Ca2Zn3S3Te2 in R3m, No. 160 by PBEsol => electron effective mass m* 0.20 mₑ
Tl2SeCl4Br2 in I4/mmm, No. 139, under biaxial strain of +3% in the (001) plane by r2SCAN => electron effective mass m* 0.49 mₑ
Kr in P63/mmc, No. 194 by LDA (VWN) => electron effective mass m* 0.52 mₑ [lab value: Kr (solid, Fm-3m): electron mass 0.5 m_e (from Wannier series of methyl iodide impurity, impurity absorption spectra)]
Al2O3 in C2/m, No. 12 by r2SCAN => electron effective mass m* 0.39 mₑ